Task: estimate the r2SCAN+rVV10 result for a shorted FeCAP made of (111)-oriented Pca21 Hf$_{0.5}$Zr$_{0.5}$O$_2$ and Ru(0001) electrodes (6 cation planes thick, ordered alloy, hcp Ru strained to fit the film, single domain, polarization counted from cubic fluorite, with Ga in place of all the outermost cations and 1/2 O removed for each outermost cation at its top interface, polarized toward the top interface, at the interface that the polarization points toward) (remark: not checked against measurements; an interface reacted).
Answer: interplanar distance from the film's interfacial cation layer to the nearest electrode plane 2.35 angstrom, intralayer buckling of the electrode's 1st layer 0.05 angstrom, electrode Bader charge (half nearest the interface) 1.08 e/nm², mean O Bader charge (outermost O sites of the film) -1.08 e and largest outward offset of the film's O from its terminal cation layer 1.26 angstrom

Task: estimate the r2SCAN-D4//ωB97X-D3(BJ) result for the gas-phase dissociative electron attachment e⁻ + TiCl3(dmp) → TiCl2(dmp) + Cl⁻ (dmp: 3-dimethylaminopropyl) (remark: not checked against measurements).
Answer: 0 K thermochemical threshold energy 0.36 eV

Q: What does DFT (r2SCAN) give for an additional O atom in a-Ru$_{80}$P$_{20}$ (mean over cells, at the highest saddle of the easiest endless path) (remark: a learned potential made the glass)?
A: The closest host-atom distance from O is 1.97 angstrom and the number of host atoms coordinating O is 4.7.

Q: What does PBEsol ΔSCF on HSE06 geometries give for an O atom (bonded to 1 O at 1.44 Å, 2 Hf at 2.25 to 2.37 Å and 1 La at 2.47 Å; bonded to the added La; 2.4 Å into the amorphous HfO2 from the interface) at an O vacancy with 2 La in place of 2 Hf beside it (charge +2; 1.5 Å into the amorphous HfO2 from the interface) in a stack of amorphous In$_2$O$_3$ capped with amorphous HfO$_2$ (remark: atoms' shifts narrowly missed their lab check; one small model of the interface; includes a wider rearrangement of the stack; a final state kept from drawing electrons into an empty level; includes this model's interface dipole)?
A: The O 1s chemical shift from the average binding energy in the bulk-like region of the amorphous In$_2$O$_3$ in the absence of the defect is 2.64 eV, the initial-state O 1s CLS vs. the mean line of the defect-free a-In$_2$O$_3$ interior is 2.21 eV and the screening contribution to the O 1s binding-energy shift with respect to the average inside the a-In$_2$O$_3$ without the defect is 0.43 eV.